rhombohedral magnesium rhenium hydride MgReH₉ [R3, no. 146]
functional: r²SCAN with spin-orbit coupling
r2SCAN VBM valley splitting: 0.000 meV

rhombohedral cadmium nickel technetium oxide CdNiTc₂O₆ [R3, no. 146]
functional: r²SCAN+U
magnetic moment per atom: 0.20 Bohr magnetons per atom

cubic Al (aluminum) [Fm3̄m, no. 225]
functional: r²SCAN
formation energy per atom: 0.00 eV atom⁻¹

tetragonal cobalt rhenium oxide Co₂ReO₆ [P4₂/mnm, no. 136]
functional: a test of r²SCAN's magnetic order (no splitting calculated)
HSE06-calculated average altermagnetic (AM) splitting of opposite-spin bands: 0.000 eV

orthorhombic magnesium thorium oxide MgThO₃ [Pnma, no. 62], spin-restricted
functional: r²SCAN+U
shear modulus G: 84.2 GPa
E: 213 GPa

NaSbO3 [Fddd]
functional: HSE06
calculated smallest direct gap: 4.28 eV
observed: NaSbO3 (ilmenite, R-3): band gap = 3.6 eV

triclinic Eu₂PO₃N [P1̄, no. 2]
functional: r²SCAN+rVV10
calculated density: 6.85 g cm⁻³
energy above the lowest-energy combination of other phases: 73 meV/atom
E_coh: 5.68 eV atom⁻¹

anti-Ruddlesden-Popper Sr₄Sb₂O
functional: diffusion Monte Carlo on cohesion (with LDA's fixed nodes)
E_coh (DMC): 3.89 eV atom⁻¹

monoclinic nickel ruthenium selenide NiRuSe₄ [P2₁/c, no. 14]
functional: a study of an altermagnet's splitting in HSE06 (with r²SCAN's k-mesh correction)
remark: from a coarse k-mesh
HSE06-calculated average altermagnetic (AM) splitting of opposite-spin bands: 0.080 eV

rhombohedral Nb₂Pd₃Be₁₂Ga₂ intermetallic [R3̄m, no. 166]
functional: r²SCAN
formation energy per atom: -0.24 eV atom⁻¹

hexagonal SrPdPb intermetallic [P6̄2m, no. 189]
functional: r²SCAN
shear modulus G: 25.8 GPa
E: 67.1 GPa

monoclinic lithium barium iridium oxide Li₂Ba₂Ir₂O₉ [C2, no. 5]
functional: r²SCAN
average volume per atom: 12.8 Å3/atom

orthorhombic K₂P₄O₁₁ [Pba2, no. 32]
functional: r²SCAN
average volume per atom: 15.4 Å3/atom

SrCdSiS4 [Ama2]
functional: GGA-PBE
calculated smallest direct gap: 2.94 eV

tetragonal ordered In₀.₅Ga₀.₅F₂ [P4/mbm, no. 127]
functional: r²SCAN+rVV10
average volume per atom: 14.4 Å3/atom

Tl6SBr4 [P4/mnc]
functional: HSE06
calculated VBM–CBM gap: 2.09 eV

monoclinic calcium titanium oxide Ca₂Ti₃O₈ [C2/m, no. 12]
functional: G₀W₀@r²SCAN
calculated difference between the direct and fundamental G0W0 band gaps without excitonic effects: 0.18 eV

triclinic yttrium magnesium sulfide Y₂Mg₇S₁₀ [P1̄, no. 2]
functional: r²SCAN, on the structure from HSE06
r2SCAN electronic dielectric constant ε_∞: 5.22

monoclinic Sr₂BN₅ [C2/m, no. 12]
functional: DD-RSH-CAM with spin-orbit coupling
calculated difference between the lowest direct and fundamental band gaps (E_dir − E_g) in DD-RSH-CAM: 0.23 eV

Mn2Fe2SiP [Pm]
functional: r²SCAN
calculated density: 6.65 g cm⁻³
energy above the lowest-energy combination of other phases: -5 meV/atom
E_coh: 4.44 eV atom⁻¹
electronic density of states at the Fermi level N(E_F): 0.30 per eV per atom

trigonal MgSiF₆ (magnesium fluorosilicate) [P312, no. 149]
functional: r²SCAN0
magnetic moment per atom: 0.00 Bohr magnetons per atom

monoclinic iron chromium oxide Fe₄CrO₈ [Cm, no. 8]
functional: r²SCAN+U
maximum local magnetic moment: 3.90 Bohr magnetons
net magnetization: 0.00 T
energy of the lowest non-ferromagnetic order relative to the ferromagnetic state: -134 meV per magnetic atom

rhombohedral ordered LaSb₀.₅As₀.₅ [R3̄m, no. 166], compare: mixture
functional: LDA against the same mixture
formation energy with respect to competing phases (LDA): 13 meV/atom

hexagonal LiCaSn intermetallic [P6̄m2, no. 187]
functional: r²SCAN
average volume per atom: 25.0 Å3/atom

cubic RbTaF₆ (rubidium hexafluorotantalate) [Fm3̄m, no. 225]
functional: G₀W₀@r²SCAN (with r²SCAN's spin-orbit coupling added)
calculated E_g^dir (G0W0+SOC): 11.83 eV
smallest vertical gap minus band gap by single-shot GW including spin-orbit effects: 0.00 eV

La2CoTcO6 [P21/c]
functional: r²SCAN+U
average volume per atom: 12.7 Å3/atom

orthorhombic WTlSbO₆ [Ima2, no. 46]
functional: r²SCAN
formation energy per atom: -1.83 eV atom⁻¹

monoclinic thallium platinum iodide Tl₂PtI₆ [P2₁/c, no. 14]
functional: HSE06
calculated VBM–CBM gap: 1.26 eV

cubic VMnRh₂ intermetallic [Fm3̄m, no. 225]
functional: r²SCAN
calculated density: 9.34 g cm⁻³
E_coh: 5.12 eV atom⁻¹
electronic density of states at the Fermi level N(E_F): 0.71 per eV per atom

cubic GaCs₂SbBr₆ [Fm3̄m, no. 225]
functional: HSE06
calculated VBM–CBM gap: 0.50 eV

NaNH2 [P4222]
functional: r²SCAN
magnetic moment per atom: 0.00 Bohr magnetons per atom

orthorhombic Li₂N₃Cl [C222, no. 21]
functional: GGA-PBE
bulk modulus B_0: 13 GPa